Simulation summary

| Crystal | Space group | System | Method | Ionization energy [eV] |
|---|---|---|---|---|
| kesterite-type Cu2ZnGeSe4 | - | (110) surface, top layer CuGeSe2, then CuZnSe2, from the bulk band edges | r2SCAN meta-GGA | 5.2 |
| brannerite-type MgV2O6 | No. 12 | (001) surface, top layer O, then V, from the bulk band edges | r2SCAN meta-GGA | 7.4 |